Simulation summary

Calculations on SnIn$_2$ZnO$_6$ (P-6m2) (pressurized to 5 GPa) with LDA yield a volume of 12 Å³ per atom.